Formula  Symmetry  Case  Functional  Remark  Work function [eV]
Zr3B4  Immm  (100) facet, 8.0 Å film  HSEsol  -  3.50
TaRhGe  Pnma  (010) surface, 3.8 Å film  DFT (r2SCAN)  -  4.51
MgHfZn  P4/nmm  (100) facet, 6.4 Å film  HSEsol+SOC  -  3.51
Ti2Cr  I4/mmm  (101) facet, 8.7 Å film  DFT-PBEsol  -  3.50
Ag2Cu5  I4/mmm  (100) facet, 5.5 Å film  DFT (r2SCAN)  -  4.43
Ca2RhF8  C2/m  (001) facet, 12.7 Å film  vdW-DF2  -  6.43
Ni7Cu3  C2/m  (100) surface, 12.3 Å film  HSEsol  doubtful  4.23
Ti3Ru  Immm  (010) facet, 6.7 Å film  hybrid DFT (HSE06)  -  4.57